Simulation summary

ScAuGe [P63/mmc] was studied in GGA-PBE, where its heat of formation equals -0.6 eV per atom.